Simulation summary

When monoclinic Sc₂InN (space group C2/m, no. 12) is calculated with SOGGA11, the volume is 18 Å³/atom.